Computed values

Task: estimate the DD-RSH-CAM result for Pb on Zr's site in ZrO2 [Pca21] (remark: spin-orbit coupling matters here, and is left out).
Answer: ε(0/−2) − Ev 3.59 eV and Ec − ε(0/−2) 2.88 eV

Q: What does harmonic transition-state theory on rev-vdW-DF2 give for the reaction COH* → CO* + H* on Al-terminated γ-TiAl(110) (remark: this method missed its lab check on barriers)?
A: The log10 kf(200 °C) in s⁻¹ is 7.3, the log10 kf(300 °C) in s⁻¹ is 8.3, the log10 kf(400 °C) in s⁻¹ is 9.1 and the common logarithm of the rate constant of the back reaction in s⁻¹ per site, at 300 °C and unit coverages is -0.7.

Q: What does LC-ωPBE-D3(BJ)/SMD//B3LYP-D4 give for the aqueous oxidation of the Ge-H bond of Ge(GeH3)3-H (a cluster model of germanium) by H2O2 (3 further explicit waters, etchant at 1 mol/L, one-step oxidation) (remark: this method missed its lab check)?
A: The free energy of the pre-reaction complex with respect to the isolated reactants at 25 °C is 26.4 kJ mol⁻¹, the Gibbs free energy of activation relative to the separated reactants at 25 °C (Ge–O and H–O forming, Ge–H and O–O breaking, 4 H transferred) is 173.3 kJ mol⁻¹ and the ΔG of the product complex vs. separated reactants (25 °C) is -335.4 kJ mol⁻¹.

Task: estimate the harmonic transition-state theory on rev-vdW-DF2 result for the reaction cyclo[CH2CHCHCHCHCH]* → C6H6* + H* on Si-terminated Mo3Si(110) (remark: this method missed its lab check on barriers).
Answer: log10 kf(200 °C) in s⁻¹ 3.5, log10 kf(300 °C) in s⁻¹ 5.5, log10 kf(400 °C) in s⁻¹ 6.9 and common logarithm of the rate constant of the back reaction in s⁻¹ per site, at 300 °C and unit coverages 6.2

Q: What does r2SCAN+rVV10//rev-vdW-DF2 give for the reaction N2H4* → 2 NH2* on Mo(110) precovered with 1.7 PhEt per nm² (1.75 nm² cell, PhEt: ethylbenzene) (remark: the same calculation in rev-vdW-DF2 missed its lab check on clean surfaces' barriers; the search may have missed a lower arrangement of the layer; any barrier to entering the layer is left out)?
A: The TS energy vs. gas-phase reactant is -0.99 eV.

Task: estimate the transition-state theory on optB88-vdW//r2SCAN+rVV10 result for MoCl5 adsorbed on a full inhibitor layer of 3-hexyne (bound by hexyne → C6H9* + ½ H2; 2.8 per nm²) on clean (100)-oriented TiN surface (1.78 nm² cell, gas at 10 Pa) (remark: not checked against measurements; with estimated vibrations).
Answer: log10 of the equilibrium fractional coverage by the intact molecule at 400 °C, ignoring reactions 0.0

Task: estimate the DFT (r2SCAN) result for wurtzite ZnO with Sr on 4.17% of the cation sites (stress-free, one quasi-random Zn46Sr2O48 cell, single domain) (remark: the same calculation in r2SCAN+rVV10 missed its lab check).
Answer: piezoelectric strain constant d33 13.3 pm/V, piezoelectric strain constant d31 -6.4 pm/V, piezoelectric strain constant d15 -13.9 pm/V and effective piezoelectric coefficient d33,f of a clamped film along c 6.33 pm/V

Task: estimate the r2SCAN+rVV10 result for the band of the bend of CH bonded to two C and Hf (mixed with the rock of CH3 bonded to N; the 3rd highest in wavenumber of 6 such; 2 modes per cell) at the reacting site after the step Si-H* + HfCp(NMe2)3 → Si-Hf(C5H5)(NMe2)2* + HNMe2 on H-passivated Si(100)-2×1 surface made up of H–Si–Si–H dimers (1.2 nm² cell) (remark: the product may have lower forms).
Answer: participation of the named motion in the band 60 %

Task: estimate the PBEsol on HSE06 geometries result for a vacant oxygen site (VO) in zircon-type HfSiO₄ (charge -3, spin 1/2, about Cs symmetry, nucleus: Si with 3 O at 1.77 to 1.78 Å and 1 Hf at 2.53 Å, 2.53 Å from the atom with the most spin) (remark: the state is in doubt).
Answer: spin density integrated over the atom's Voronoi cell 0.209 electrons

Task: estimate the r2SCAN ΔSCF on r2SCAN+rVV10 geometries result for an N atom (in C9H23HfN3; bonded to 2 C and Hf; accepting an H bond from O; one of 2 alike) of the adsorbed product of the step O-Hf(NEtMe)3* + H → O-Hf(NEtMe)2(NMeCHMe)* + H2 (earlier: Hf(NEtMe)4 binds at O-H and loses NEtMe as HNEtMe) on α-cristobalite SiO2(101) with 4.9 single silanols per nm² (coverage 0.61 per nm²) (remark: its lab check passed, but had no case like this; the product may have lower forms).
Answer: N 1s binding energy (referenced to the vacuum level of the adsorbate-free surface, calibrated to one measured line) 403.07 eV

Q: What does hybrid DFT (HSE06) give for interstitial N in α-Al2O3 [R-3c] (in its lowest form at each charge) (remark: the supercell may bias an open shell's anisotropy; not checked against measurements)?
A: The formation energy sensitivity to equibiaxial tensile strain in the (001) plane for the defect with charge 0, ∂E_form/∂ε is -306 meV/%, the rate of change of the formation energy with uniaxial-stress tensile strain along [100], q = 0, lowest value over orientations is -186 meV/% and the rate of change of the formation energy with uniaxial-stress tensile strain along [100], q = 0, highest value over orientations is -66 meV/%.

Q: What does r2SCAN+rVV10 give for one N2 molecule in hydrogenated amorphous silicon nitride (SiN:H) with 20% H (modelled as Si44N62H26) (at one cell's bottleneck, in a ring of 6 Si and 6 N atoms, centred 1.52 Å from the nearest atom of the undisturbed glass, closest contact N to H 2.03 Å, at the transition state) (remark: the glass is a bond-switching model; for the intact gas, which may also react with the glass)?
A: The overall charge on the molecule by Bader partitioning is -0.16 e, the guest molecule bond length is 1.117 angstrom, the Δr_max of the host atoms is 2.72 angstrom and the strain energy of the glass network is 1.25 eV.

Q: What does DFT (r2SCAN) give for a fluorine–fluorine defect pair (Fᵢ–Fᵢ) in wurtzite GaN [P6₃mc, no. 186] (in its lowest form at each charge) (remark: not checked against measurements)?
A: The min eig(Pij), elastic dipole tensor, q = -2, EF − E_VBM = 0 (positive for expansion) is 14.7 eV, the intermediate principal value of the elastic dipole tensor (positive = expansive) for charge state -2, Fermi level at the VBM is 16.4 eV and the maximum principal elastic dipole, charge -2, EF − E_VBM = 0 (positive for expansion) is 32.4 eV.

Q: What does r2SCAN+rVV10 give for polar orthorhombic Hf₀.₅Zr₀.₅O₂ with both Ge substitution (3.12% of cation sites) and uncompensated O-site vacancies (3.12% of O sites) (stress-free, one quasi-random Zr16Hf15GeO62 cell)?
A: The effective coordination number of germanium is 1.8, the average bond distance of Ge to its bonded neighbors is 2.028 angstrom, the effective coordination number of hafnium is 6.6, the average bond distance of Hf to its bonded neighbors is 2.126 angstrom, the effective coordination number of zirconium is 6.5 and the average bond distance of Zr to its bonded neighbors is 2.138 angstrom.

Q: What does r2SCAN-D4/SMD//B3LYP-D4 give for the aqueous reaction H3PO4 + [BF2(OH)(OSiH3)]⁻ → [P(O)(OH)2(OBF2(OH))]⁻ + SiH3(OH) (undissociated molecules at 1 mol/L in pure water, no explicit solvent) (remark: checked against only a few measurements)?
A: The Gibbs free energy of reaction at 25 °C is -23.2 kJ mol⁻¹.

Task: estimate the ωB97M-V//r2SCAN+rVV10 result for AlMe2Cl adsorbed on a free monolayer of WSe2 (coverage 0.66 per nm², intact) (remark: not checked against measurements; counts from the monomer, though the vapour can be largely dimers).
Answer: adsorbate binding energy Eb (more negative = stronger binding) -0.65 eV